Computed values

HfZrO4 in Pc, La on Hf's site, net spin 3 μB at charge +2 and 2 μB at charge +1 by HSE06 (remark: the same atoms are lower as another defect; the spin is unsure; such energies were too low in their lab check) → vertical emission energy for radiative capture of an electron by the defect in charge state +2 3.95 eV
4H-carborundum, (V_C–P_C) defect complex, hk configuration on the C sublattice, M = 1 μB (q = +2) and 0 μB (q = +1), metastable geometry in the +2 charge state by HISS (remark: such values missed their lab check) → vertical emission energy for radiative capture of an electron by the defect in charge state +2 1.73 eV, vertical excitation energy from the defect level to the CBM, initial charge state +1 3.10 eV, E_em for hole capture at q = +1 (vertical, if radiative) 0.58 eV, vertical photoionization energy for hole emission from charge state +2 1.95 eV
alpha-aluminum(III) oxide in #167, Nb_Al, net magnetization 1 μB (q = +1), 2 μB (q = 0) by HISS (remark: such values missed their lab check) → vertical emission energy for radiative capture of an electron by the defect in charge state +1 2.94 eV, vertical excitation energy from the defect level to the CBM, initial charge state 0 5.42 eV, E_em for hole capture at q = 0 (vertical, if radiative) 4.02 eV, vertical photoionization energy for hole emission from charge state +1 6.51 eV
beta-gallium sesquioxide in #12, Mo_Ga, Ga site with O coordination number 6 and average bond distance 2.00 Å, supercell moment 2 μB for charge +1, 3 μB for charge 0 by r2SCAN (remark: the host also self-traps holes; such energies were too low in their lab check) → E_em for hole capture at q = 0 (vertical, if radiative) 1.47 eV